Simulation summary

compound; system; method; remark; molecular adsorption energy (negative if bound) [eV]
clean W(110) surface; "WOCl4 adsorbed on a full inhibitor layer of butanethiol (bound by BuSH → C4H9S* + ½ H2; 6.1 per nm²), surface cell area 1.48 nm²"; optB88-vdW//r²SCAN+rVV10; "not checked against measurements; the adsorbed precursor is ionized, so this holds only at about one per cell"; -1.45